Simulation summary

Within r2SCAN+rVV10, P42/nmc-phase ZrO₂ whose cation sites are 3.12% Ca and whose O sites are 1.56% vacant, the vacancies compensating the dopant (clamped to the polar phase's (001) plane at -3% biaxial strain, in its own lowest orientation, one quasi-random Zr31CaO63 cell) is found to have an average AIM (Bader) charge of Ca of 1.57 e, an average AIM (Bader) charge of Zr of 2.69 e and an average AIM (Bader) charge of O of -1.35 e.
Within r2SCAN+rVV10, antipolar orthorhombic Pbca Hf₀.₅Zr₀.₅O₂ with a calcium cation fraction of 3.12% and a compensating oxygen-vacancy concentration of 1.56% of O sites (clamped to the polar phase's (001) plane at +3% biaxial strain, in its own lowest orientation, one quasi-random Zr16Hf15CaO63 cell) is found to have an average AIM (Bader) charge of Ca of 1.59 e, an average AIM (Bader) charge of Hf of 2.73 e, an average AIM (Bader) charge of Zr of 2.69 e and an average AIM (Bader) charge of O of -1.36 e.